Simulation summary

Compound & Symmetry & System & Theory & Remark & Result \\
\hline
Ti2CoIrGe2 & Pmc21 & - & HSE06 hybrid DFT & - & formation energy -0.65 eV per atom \\
Ga5Al3P5As3 & P1 & Si_Al (next to 1 As, 1 Ga and 2 P), 1 out of 6 & r²SCAN+SOC & doubtful: it includes the strain energy of another functional's geometry & substitution energy 1.38 eV \\